First-principles data

[PW91] t-HfO2 (remark: doubtful: it includes the strain energy of another functional's geometry): total energy relative to the CaF₂-type structure = -34.87 meV atom⁻¹
[DFT-PBEsol] YInGaN3 (C2/m), at 3 GPa: first-shell N bond distance (max.) = 2.497 Å, ΔV/V0 = -1.658 %